With r2SCAN, we obtain for Br substituting for Se (site 3 of 4) in GeSb4Se7 [P-3m1] (1 in 28) (remark: doubtful: it includes the strain energy of another functional's geometry) a substitution energy of 0.19 eV.
Calculations on MgCd₃S₂Te₂ [Cm] with TM yield a ΔEf of -0.64 eV/atom.